DFT results

In4Ga2TeSe5 (P3m1), Si substituting for Ga (next to 1 In and 3 Se), 1 in 6; r2SCAN+D3(BJ); cell parameter a 4.002 Å; c-axis length 25.00 Å; ⟨d⟩ from the doped site to its 4 NNs 2.416 Å; atomic volume change ΔΩ/Ω0 0.309 %
ZnReF6 (R-3), Al substituting for Zn, 1 in 4; r2SCAN; cell parameter a 5.029 Å; c-axis length 13.78 Å; ⟨d⟩ from the doped site to its 6 NNs 1.823 Å; atomic volume change ΔΩ/Ω0 -3.029 %
Rb₂TiCl₄Br₂ (I4/mmm), Se-on-Cl substitution (SeCl), 1 in 16; HSE06; cell parameter a 7.392 Å; c-axis length 10.32 Å; average distance from the impurity site to its closest neighbour 2.440 Å; atomic volume change ΔΩ/Ω0 0.971 %
plutonium osmium boride PuOsB₄ (Cmmm), Ru-on-Os substitution (RuOs), 1 in 4; PBEsol (remark: not the ground state); cell parameter a 7.325 Å; lattice constant b 9.381 Å; c-axis length 3.486 Å; ⟨d⟩ from the doped site to its 10 NNs 2.317 Å; atomic volume change ΔΩ/Ω0 -0.213 %